{"formula": "K3Zr(SO4)F5·H2O", "sg": "No. 14", "xc": "r2SCAN shifted to the HSE06 gap", "onset of direct absorption at 1 per μm [eV]": 7.30, "computed onset above band gap [eV]": 0.00, "onset of direct absorption at 10 per μm [eV]": 8.95, "direct absorption at 589 nm [per μm]": 0.00, "efficiency of an ideal solar cell 0.5 μm thick by direct absorption [%]": 0.0}
{"formula": "C8H18N4O3", "sg": "No. 15", "xc": "r2SCAN+rVV10 shifted to the HSE06 gap", "onset of direct absorption at 1 per μm [eV]": 6.57, "computed onset above band gap [eV]": 0.30, "onset of direct absorption at 10 per μm [eV]": 7.15, "direct absorption at 589 nm [per μm]": 0.00, "efficiency of an ideal solar cell 0.5 μm thick by direct absorption [%]": 0.0}
{"formula": "Ba4GeSiS8", "sg": "No. 26", "xc": "r2SCAN+rVV10 shifted to the HSE06 gap", "onset of direct absorption at 1 per μm [eV]": 3.66, "computed onset above band gap [eV]": 0.09, "onset of direct absorption at 10 per μm [eV]": 4.56, "direct absorption at 589 nm [per μm]": 0.00, "efficiency of an ideal solar cell 0.5 μm thick by direct absorption [%]": 0.7}
{"formula": "Sc2SiO4(CO3)", "sg": "No. 2", "xc": "r2SCAN shifted to the HSE06 gap", "onset of direct absorption at 1 per μm [eV]": 5.99, "computed onset above band gap [eV]": 0.16, "onset of direct absorption at 10 per μm [eV]": 6.68, "direct absorption at 589 nm [per μm]": 0.00, "efficiency of an ideal solar cell 0.5 μm thick by direct absorption [%]": 0.0}
{"formula": "AgMn(IO3)4", "sg": "No. 2", "xc": "r2SCAN+rVV10 shifted to the HSE06 gap", "onset of direct absorption at 1 per μm [eV]": 3.26, "computed onset above band gap [eV]": 0.02, "onset of direct absorption at 10 per μm [eV]": 5.06, "direct absorption at 589 nm [per μm]": 0.00, "efficiency of an ideal solar cell 0.5 μm thick by direct absorption [%]": 0.7}
{"formula": "MgO", "sg": "P3m1", "xc": "r2SCAN shifted to the HSE06 gap", "onset of direct absorption at 1 per μm [eV]": 5.26, "computed onset above band gap [eV]": 0.04, "onset of direct absorption at 10 per μm [eV]": 5.78, "direct absorption at 589 nm [per μm]": 0.00, "efficiency of an ideal solar cell 0.5 μm thick by direct absorption [%]": 0.0}
{"formula": "K2Tb2ZrS6", "sg": "No. 12", "xc": "r2SCAN+rVV10 shifted to the HSE06 gap", "remark": "4f levels left out", "onset of direct absorption at 1 per μm [eV]": 3.44, "computed onset above band gap [eV]": 0.67, "onset of direct absorption at 10 per μm [eV]": 3.56, "direct absorption at 589 nm [per μm]": 0.00, "efficiency of an ideal solar cell 0.5 μm thick by direct absorption [%]": 1.4}
{"formula": "Ra2Cu2VF12", "sg": "No. 2", "xc": "r2SCAN+U shifted to the HSE06 gap", "onset of direct absorption at 1 per μm [eV]": 3.25, "computed onset above band gap [eV]": 0.00, "onset of direct absorption at 10 per μm [eV]": 3.29, "direct absorption at 589 nm [per μm]": 0.00, "efficiency of an ideal solar cell 0.5 μm thick by direct absorption [%]": 1.4}
{"formula": "KCaZnBr5", "sg": "C2/c", "xc": "r2SCAN+rVV10 shifted to the HSE06 gap", "onset of direct absorption at 1 per μm [eV]": 5.15, "computed onset above band gap [eV]": 0.07, "onset of direct absorption at 10 per μm [eV]": 5.79, "direct absorption at 589 nm [per μm]": 0.00, "efficiency of an ideal solar cell 0.5 μm thick by direct absorption [%]": 0.0}
{"formula": "KCaDyCl6", "sg": "No. 163", "xc": "r2SCAN+rVV10 shifted to the HSE06 gap", "remark": "4f levels left out", "onset of direct absorption at 1 per μm [eV]": 6.90, "computed onset above band gap [eV]": 0.09, "onset of direct absorption at 10 per μm [eV]": 7.01, "direct absorption at 589 nm [per μm]": 0.00, "efficiency of an ideal solar cell 0.5 μm thick by direct absorption [%]": 0.0}
{"formula": "Mg(VO)2(PO4)2·4H2O", "sg": "No. 87", "xc": "r2SCAN+U shifted to the HSE06 gap", "onset of direct absorption at 1 per μm [eV]": 4.15, "computed onset above band gap [eV]": 0.29, "onset of direct absorption at 10 per μm [eV]": 6.82, "direct absorption at 589 nm [per μm]": 0.00, "efficiency of an ideal solar cell 0.5 μm thick by direct absorption [%]": 0.0}
{"formula": "K2Pd(SeO4)2", "sg": "No. 2", "xc": "r2SCAN shifted to the HSE06 gap", "onset of direct absorption at 1 per μm [eV]": 3.98, "computed onset above band gap [eV]": 0.13, "onset of direct absorption at 10 per μm [eV]": 5.38, "direct absorption at 589 nm [per μm]": 0.00, "efficiency of an ideal solar cell 0.5 μm thick by direct absorption [%]": 0.1}
{"formula": "orthorhombic yttrium pentaphosphate", "xc": "r2SCAN shifted to the HSE06 gap", "onset of direct absorption at 1 per μm [eV]": 8.27, "computed onset above band gap [eV]": 0.58, "onset of direct absorption at 10 per μm [eV]": 8.76, "direct absorption at 589 nm [per μm]": 0.00, "efficiency of an ideal solar cell 0.5 μm thick by direct absorption [%]": 0.0}
{"formula": "BeV2O6", "sg": "No. 15", "xc": "r2SCAN shifted to the HSE06 gap", "onset of direct absorption at 1 per μm [eV]": 4.25, "computed onset above band gap [eV]": 0.17, "onset of direct absorption at 10 per μm [eV]": 4.75, "direct absorption at 589 nm [per μm]": 0.00, "efficiency of an ideal solar cell 0.5 μm thick by direct absorption [%]": 0.0}
{"formula": "BaHo2ZnO5", "sg": "No. 62", "xc": "r2SCAN shifted to the HSE06 gap", "remark": "4f levels left out", "onset of direct absorption at 1 per μm [eV]": 5.35, "computed onset above band gap [eV]": 0.67, "onset of direct absorption at 10 per μm [eV]": 5.98, "direct absorption at 589 nm [per μm]": 0.00, "efficiency of an ideal solar cell 0.5 μm thick by direct absorption [%]": 0.0}
{"formula": "C3H10NO3P", "sg": "No. 4", "xc": "r2SCAN+rVV10 shifted to the HSE06 gap", "onset of direct absorption at 1 per μm [eV]": 7.70, "computed onset above band gap [eV]": 0.23, "onset of direct absorption at 10 per μm [eV]": 8.46, "direct absorption at 589 nm [per μm]": 0.00, "efficiency of an ideal solar cell 0.5 μm thick by direct absorption [%]": 0.0}
{"formula": "Rb2CeCl8", "sg": "No. 12", "xc": "r2SCAN+rVV10 shifted to the HSE06 gap", "onset of direct absorption at 1 per μm [eV]": 3.12, "computed onset above band gap [eV]": 0.21, "onset of direct absorption at 10 per μm [eV]": 3.43, "direct absorption at 589 nm [per μm]": 0.00, "efficiency of an ideal solar cell 0.5 μm thick by direct absorption [%]": 3.2}
{"formula": "CsPTeO5", "sg": "No. 2", "xc": "r2SCAN shifted to the HSE06 gap", "onset of direct absorption at 1 per μm [eV]": 5.48, "computed onset above band gap [eV]": 0.15, "onset of direct absorption at 10 per μm [eV]": 5.62, "direct absorption at 589 nm [per μm]": 0.00, "efficiency of an ideal solar cell 0.5 μm thick by direct absorption [%]": 0.0}
{"formula": "Cs2Rb3InBr6", "sg": "C2/m", "xc": "r2SCAN+rVV10 shifted to the HSE06 gap", "onset of direct absorption at 1 per μm [eV]": 4.17, "computed onset above band gap [eV]": 0.09, "onset of direct absorption at 10 per μm [eV]": 4.63, "direct absorption at 589 nm [per μm]": 0.00, "efficiency of an ideal solar cell 0.5 μm thick by direct absorption [%]": 0.0}
{"formula": "NaYCoWO6", "sg": "No. 4", "xc": "r2SCAN+U shifted to the HSE06 gap", "onset of direct absorption at 1 per μm [eV]": 3.89, "computed onset above band gap [eV]": 0.19, "onset of direct absorption at 10 per μm [eV]": 4.28, "direct absorption at 589 nm [per μm]": 0.00, "efficiency of an ideal solar cell 0.5 μm thick by direct absorption [%]": 0.2}
{"formula": "AuGaBrCl3", "sg": "No. 1", "xc": "r2SCAN+rVV10 shifted to the HSE06 gap", "onset of direct absorption at 1 per μm [eV]": 4.72, "computed onset above band gap [eV]": 1.02, "onset of direct absorption at 10 per μm [eV]": 5.53, "direct absorption at 589 nm [per μm]": 0.00, "efficiency of an ideal solar cell 0.5 μm thick by direct absorption [%]": 0.0}
{"formula": "double perovskite calcium orthotellurate", "xc": "r2SCAN shifted to the HSE06 gap", "onset of direct absorption at 1 per μm [eV]": 5.96, "computed onset above band gap [eV]": 0.51, "onset of direct absorption at 10 per μm [eV]": 6.21, "direct absorption at 589 nm [per μm]": 0.00, "efficiency of an ideal solar cell 0.5 μm thick by direct absorption [%]": 0.0}
{"formula": "FrPaBr6", "sg": "No. 166", "xc": "r2SCAN+rVV10 shifted to the HSE06 gap", "onset of direct absorption at 1 per μm [eV]": 3.60, "computed onset above band gap [eV]": 0.25, "onset of direct absorption at 10 per μm [eV]": 3.66, "direct absorption at 589 nm [per μm]": 0.00, "efficiency of an ideal solar cell 0.5 μm thick by direct absorption [%]": 0.9}
{"formula": "C9H7Cl2NO", "sg": "P-1", "xc": "r2SCAN+rVV10 shifted to the HSE06 gap", "onset of direct absorption at 1 per μm [eV]": 2.91, "computed onset above band gap [eV]": 0.21, "onset of direct absorption at 10 per μm [eV]": 3.05, "direct absorption at 589 nm [per μm]": 0.00, "efficiency of an ideal solar cell 0.5 μm thick by direct absorption [%]": 5.4}